According to ωB97X-D3(BJ), the first-order saddle point on the gas-phase ligand-exchange pathway from HfI₄ + BCl₃ to HfClI₃ + BCl₂I (reaction step 2 of 2 on the singlet potential energy surface) has a r_B–I (bond formed during the reaction) of 2.20 Å and a Mayer bond order of the new B–I bond made by the reaction of 0.99.